compound  symmetry  case  method  result
columbium  Cccm, orthorhombic  -  hybrid DFT (HSE06)  density of states within about 0.2 eV of the Fermi level 0.718 states/eV per atom
gadolinium cobalt telluride (Gd6CoTe2)  P-62m, hexagonal  -  DFT-PBEsol  lattice constant a 8.321 Å; lattice constant c 3.871 Å; density 8.999 g/cm³; mean distance to the nearest neighbour 2.992 Å; shortest distance from Co to its first shell of neighbours 2.753 Å; longest distance from Co to its first shell of neighbours 2.753 Å
RuAsSe  P21/c  -  hybrid DFT (HSE06)  mean electron mass 1.48 m_e
Ta2Nb7  C2/m  at 6 GPa  DFT (r2SCAN)  volume 17.5 Å³/atom